DFT results

Calculations on Cr4FeMgO8 (Cm) with r2SCAN+U and HSE06 yield a piezoelectric stress coefficient e33 maximized over crystal orientation of 0.20 C m⁻², a maximum longitudinal piezoelectric strain coefficient of 1.1 pC/N, a maximum shear piezoelectric coefficient d of 3.0 pC/N, a hydrostatic charge coefficient dh (absolute value) of 0.1 pC/N, a maximum longitudinal piezoelectric voltage coefficient g33* of 10.6 mV m/N and a highest thickness coupling coefficient k_t² of 0.1 %.
With r2SCAN, we obtain for AgBaF4 (I4/mcm) a maximum phonon frequency of 476 cm-1, a highest Γ-point LO phonon wavenumber of 470 cm-1, a first moment of the normalized phonon density of states of 200 cm-1, a first-moment Debye temperature of 383 K, a width of the widest forbidden frequency range between phonon bands of 34 cm-1 and a zero-point energy of 37.1 meV atom⁻¹.
With r2SCAN+SOC, we obtain for Ga2HgSe2 (R-3m) an intrinsic S at T = 900 K (DOS scattering model) of -155 μV K⁻¹.
Calculations on O4Sr2V (P2_1/c) with r2SCAN+U yield a root-mean-square displacement of oxygen atoms along a at 298 K of 0.102 Å, an RMS atomic displacement (O, b axis, 298 K) of 0.104 Å and a root mean square atomic displacement (O, ∥ c, 298 K) of 0.110 Å.
With r2SCAN+rVV10 and r2SCAN, we obtain for Hg2MgS3 (Imm2) a piezoelectric stress coefficient e33 maximized over crystal orientation of 0.66 C m⁻², a maximum longitudinal piezoelectric strain coefficient of 14.5 pC/N, a maximum shear piezoelectric coefficient d of 25.6 pC/N, a hydrostatic charge coefficient dh (absolute value) of 0.3 pC/N, a maximum longitudinal piezoelectric voltage coefficient g33* of 107 mV m/N and a highest thickness coupling coefficient k_t² of 3.6 %.
Calculations on LiSi (I4_1/a) with HSE06+SOC yield an intrinsic S at T = 300 K (DOS scattering model) of 234 μV K⁻¹, an intrinsic S at T = 600 K (DOS scattering model) of 81 μV K⁻¹ and an intrinsic S at T = 900 K (DOS scattering model) of 37 μV K⁻¹.
Calculations on SrBiO3 (C2/c) with r2SCAN yield a highest longitudinal-optic (LO) polar mode frequency of 587 cm-1.
Calculations on In2S3Si (P-1) with r2SCAN+SOC yield an intrinsic S at T = 900 K (DOS scattering model) of -164 μV K⁻¹.